DFT results

We ran rev-vdW-DF2 on the band of the N-C stretch of CH3 bonded to N (mixed with the N-C stretch of CH2 bonded to C and N; C-C stretch of CH3 bonded to C; the higher in wavenumber of 2 such; one mode per cell) at the reacting site after the step N-H* + Hf(NEtMe)4 → N-Hf(NEtMe)3* + HNEtMe on α-cristobalite SiO2(101) surface with 4.9 NH2/nm² (1.6 nm² cell) (remark: not checked against measurements; one of several forms of this termination; the product may have lower forms) and found that its infrared band strength per cell for out-of-plane polarisation is 4.9 km/mol.